Computed values

Within r2SCAN, a (201)-oriented surface of CuMg$_{2}$O$_{3}$ in No. 12 (top layer O, then CuMg$_{2}$O, from the bulk band edges) is found to have an electron affinity of 3.64 eV.
Within r2SCAN, a (111)-oriented surface of AuBe in No. 198 (top layer a half-occupied layer of Au, then 3 Be and, on the other side, top layer a half-occupied layer of Au, then Be) is found to have a mean surface energy of 1.31 J/m² and a mean tensile surface stress averaged over directions of 0.5 N/m.
Within r2SCAN+rVV10, a (001)-oriented surface of Zn$_{2}$Sn$_{2}$SbP$_{3}$ in No. 5 (top layer a half-occupied layer of Sb, then Zn, from the bulk band edges) is found to have an ionization energy of 4.50 eV.
Within HSE06, a (1-10)-oriented surface of Lu$_{3}$CuO$_{6}$ in No. 2 (top layer O, then O and O, from the bulk band edges) is found to have an electron affinity of 5.14 eV.
Within r2SCAN with HSE06 band edges, a Cl-on-O substitution in TeSeO$_{4}$ in No. 9 (Wyckoff site 4a, (x, y, z) = (0.5, 0.25, 0.82), atomic chemical potentials minimizing the defect formation energy) is found to have a formation energy with Fermi level in mid gap of 1.72 eV.
Gd(OH)$_{2}$I in No. 11 was studied in r2SCAN+rVV10, where its net moment equals 0.00 μB/atom.
A Bi-on-Ag antisite in AgBi$_{3}$O$_{2}$(PO$_{4}$)$_{2}$ in No. 1 was studied in r2SCAN with HSE06 band edges (remark: further charges may be stable), where its transition level above valence band (+2/+1) equals 2.61 eV and its transition level below conduction band (+2/+1) equals 1.12 eV.
Within r2SCAN, a (011)-oriented surface of Rb$_{2}$BiMoO$_{4}$(PO$_{4}$) in No. 73 (top layer Rb, then BiO, from the bulk band edges) is found to have an ionization energy of 5.50 eV.
Within r2SCAN with HSE06 band edges, a Rb-on-Bi antisite in Rb$_{2}$Bi$_{2}$(SeO$_{3}$)$_{3}$F$_{2}$ in No. 8 (Wyckoff site 2a, (x, y, z) = (0.71, 0, 0.18), atomic chemical potentials minimizing the defect formation energy) (remark: further charges may be stable) is found to have a formation energy with Fermi level in mid gap of -0.23 eV.
An Y vacancy in YCuSe$_{2}$ in No. 10 (Wyckoff site 1a, (x, y, z) = (0, 0, 0), atomic chemical potentials minimizing the defect formation energy) was studied in r2SCAN with HSE06 band edges, where its formation energy with Fermi level at valence band top (charge 0) equals 2.73 eV, its formation energy with Fermi level at valence band top (charge -1) equals 2.75 eV, its formation energy with Fermi level at valence band top (charge -2) equals 2.98 eV and its formation energy with Fermi level at valence band top (charge -3) equals 3.40 eV.
Within r2SCAN with HSE06 band edges, a F-on-O substitution in Rb$_{2}$SbB$_{3}$O$_{8}$ in No. 14 (4e position (0.05, 0.65, 0.71), grown under conditions most conducive to this defect) is found to have a formation energy with Fermi level at valence band top (charge +1) of -2.28 eV, a formation energy with Fermi level at valence band top (charge 0) of 1.68 eV and a formation energy with Fermi level at valence band top (charge -1) of 5.00 eV.
Within r2SCAN with HSE06 band edges, an Y interstitial in YCuS$_{2}$ in No. 62 is found to have a unpaired electrons (charge +3) of 0.00, a unpaired electrons (charge +2) of 1, a unpaired electrons (charge +1) of 0.00 and a unpaired electrons (charge 0) of 1.
Within r2SCAN with HSE06 band edges, a Si-on-S antisite in Cu$_{2}$SiS$_{3}$ in No. 36 (4a position with (x, y, z) = (0, 0.34, 0.84)) (remark: further charges may be stable) is found to have a zero phonon line (electron capture at charge 0) of 1.33 eV, a relaxation energy (electron capture at charge 0) of 0.12 eV, an emission peak if radiative (electron capture at charge 0) of 1.22 eV and an emission width at 300 K (electron capture at charge 0) of 0.18 eV.
A (001)-oriented surface of Ca$_{2}$CuFeO$_{3}$S in No. 129 (top layer a half-occupied layer of Cu, then S) was studied in r2SCAN, where its outer atoms move out from slab middle (Cu) equals -0.64 Å.
Within HSE06, a selenium divacancy in ZnSe is found to have a metastable transition level above valence band (+4/+3) of 0.70 eV, a metastable transition level below conduction band (+4/+3) of 1.72 eV, a metastable transition level above valence band (+3/+2) of 0.18 eV, a metastable transition level below conduction band (+3/+2) of 2.23 eV, a metastable transition level above valence band (+2/+1) of 1.77 eV and a metastable transition level below conduction band (+2/+1) of 0.64 eV.
Within HSE06, a (10-11)-oriented surface of antarcticite (CaCl$_{2}$·6H$_{2}$O) (top layer H, then H, O and H, from the bulk band edges) is found to have an electron affinity of 1.15 eV.